Computed values

Crystal	Symmetry	Case	Method	Remark	Result
tetragonal KHI₂	No. 140	-	sX-LDA	-	electron band mass 0.76 m_e
tetragonal Cs₂K₂Mg₄SbAs₃	No. 107	-	PBEsol	-	volume per atom 30 Å³ per atom
rhombohedral KNaLiSb	No. 160	-	PBEsol	-	elastic constant C33 19.53 GPa; elastic constant C44 5.42 GPa; VRH Poisson's ratio 0.214; longitudinal wave velocity of the polycrystalline aggregate 3.325 km/s; speed of sound (shear waves, polycrystal) 2.006 km/s; Debye characteristic temperature from elastic data 207.8 K
rhombohedral RbTlBa₂Cl₆	No. 146	-	LDA	-	E_f -2.2 eV per atom
orthorhombic Ta₆Cr₂MoCo₃	No. 71	-	PBEsol	-	K0 237 GPa
rhombohedral GaSnSbTe₄	No. 160	-	HSE06	doubtful: it includes the strain energy of another functional's geometry	E_f -0.2 eV per atom
tetragonal SrSnN	No. 129	-	HSE12s	-	volume per atom 21 Å³ per atom
CuAg	Fd-3m	-	LDA	without LO-TO splitting	highest phonon wavenumber at q = 0 (without LO–TO splitting) 299 cm⁻¹
antiperovskite Li₃SeH	-	-	HSE06	-	computed lowest direct band-gap energy E_dir 5.096 eV
trigonal ordered ZnS₀.₅Te₀.₅	No. 156	+2.4% biaxial strain in the (11-20) plane	Stillinger-Weber (force field)	without LO-TO splitting	highest phonon wavenumber at q = 0 (without LO–TO splitting) 421 cm⁻¹
orthorhombic HfTi₃Zr₄N₂	No. 69	-	r2SCAN+SOC	-	D(E) averaged from about 0.2 eV below to about 0.2 eV above EF 0.867 states/eV per atom
monoclinic MgCd₂HgS₂Se₂	No. 6	-	PET-OMAD-S (machine-learned potential)	-	K0 53 GPa
cubic SrPd₇	No. 225	on the lattice of CaPd7	r2SCAN	-	e-ph coupling constant 0.280; electronic MFP λe (T = 300 K) 6.743 nm
orthorhombic LuNbGe₄	No. 38	on the lattice of LuHfGe4	rev-vdW-DF2	-	D(E) averaged from about 0.2 eV below to about 0.2 eV above EF 0.315 states/eV per atom
cubic Ga₃Ge	No. 225	-	PET-OMat-S (machine-learned potential)	-	min. optical phonon freq. at Γ (imag. as negative) 67.79 cm⁻¹
rhombohedral CaReF₆	No. 148	-	PBEsol	-	computed Eg 1.5 eV
trigonal Nb₃VP₄	No. 156	on the lattice of Hf3VP4	PBEsol	-	D(E) averaged from about 0.2 eV below to about 0.2 eV above EF 0.811 states/eV per atom
monoclinic BiAlS₃	No. 11	-	PBEsol	-	electron band mass 0.38 m_e
monoclinic Cu₂Te₂S	No. 12	-1.5% biaxial strain in the (001) plane	SOGGA	-	D(E) averaged from about 0.2 eV below to about 0.2 eV above EF 0.498 states/eV per atom; total energy per atom referenced to zero strain 1.086 meV per atom; mean in-plane normal stress in the tension-positive convention -0.497 GPa
Li4BaP2	R-3m	-	PBEsol	without LO-TO splitting	highest phonon wavenumber at q = 0 (without LO–TO splitting) 433 cm⁻¹
orthorhombic CsNa₂Bi	No. 59	-0.5% uniaxial strain along [010]	HSE06	without LO-TO splitting	highest phonon wavenumber at q = 0 (without LO–TO splitting) 182 cm⁻¹
orthorhombic Ga₂Al₄Sb₃As₃	No. 25	-	r2SCAN	-	E_f -0.4 eV per atom
orthorhombic AgCu₂In	No. 40	-	PET-MAD-S 1.6 (machine-learned potential)	-	K0 100 GPa
cubic La₄O	No. 221	-	r2SCAN	-	unit cell dimension a 5.202 Å; crystallographic density Dx 6.744 g/cm3; mean NN distance 2.816 Å
Ca2SnTe3	Immm	-	PBEsol	-	K0 42 GPa
BaCoF6	R-3m	-	PBEsol	doubtful	K0 57 GPa
tetragonal AgBi₂AsS₂	No. 119	at 1 GPa	HSE06	-	volume per atom 27 Å³ per atom
monoclinic ordered In₀.₅Al₀.₅Se	No. 8	-	LDA	doubtful: it includes the strain energy of another functional's geometry	E_f -0.6 eV per atom
Ba4Hg	I4/m	-	HSE06	-	K0 11 GPa
monoclinic Cs₂Na₃LiP₂	No. 6	-	r2SCAN	-	max. Γ phonon freq. (computed cell) 311.1 cm⁻¹
AgCd2AlS4	I-42m	-	r2SCAN	-	volume per atom 23 Å³ per atom
tetragonal Li₂BaSnO₄	No. 121	-	r2SCAN	without LO-TO splitting	highest phonon wavenumber at q = 0 (without LO–TO splitting) 640 cm⁻¹